{"compound": "tetragonal ZnMgSe2", "space_group": "P-4m2", "system": "Pt replacing Mg (Pt_Mg), an ordered alloy, with the pure elements as reservoirs", "method": "r²SCAN+rVV10 with HSE06 band edges", "remark": "not checked against measurements", "formation energy for E_F in the middle of the band gap [eV]": 4.27, "most stable charge state with the Fermi level at midgap [e]": 0.00}